First-principles data

| formula | space group | theory | mean infrared-active phonon frequency [cm-1] |
|---|---|---|---|
| hexagonal GdInO3 | - | derived from displacements and Berry phases for the dielectric response (r²SCAN) | 260 |
| Na4CoO3 | Cc | derived from displacements and Berry phases for the dielectric response (r²SCAN+U) | 99 |
| monoclinic Gd5Y3O12 | No. 5 | derived from displacements and Berry phases for the dielectric response (r²SCAN) | 289 |
| double perovskite NiMnSc2O6 | - | derived from displacements and Berry phases for the dielectric response (r²SCAN+U) | 238 |